Calculated properties

With DFT-PBEsol, we obtain for CO2 (space group C2/c) a m$_h$* (harmonic average over directions) of 1.869 m_0.
With DFT-PBEsol, we obtain for rhombohedral ZnSiN$_2$ (space group R$\bar{3}$m) a m$_h$* (harmonic average over directions) of 0.667 m_0.